Computed values

DFT (PBEsol) predicts that Al4SiGe3O14 in R-3m has an enthalpy of formation of -2.2 eV/atom.
SCAN+rVV10 gives HfBaS3 in R-3c, #167 an enthalpy of formation of -2.2 eV/atom.
SOGGA11 predicts that Cu2PtTi in Cmcm, #63 has an enthalpy of formation of -0.4 eV/atom.
AM05 gives Ga3BAs4 in R3m, #160 (remark: doubtful: it includes the strain energy of another functional's geometry) an enthalpy of formation of -0.1 eV/atom.